Simulation summary

Task: estimate the HSE06 result for Al2In3NP4 (space group Imm2).
Answer: theoretical minimum direct band gap 0.940 eV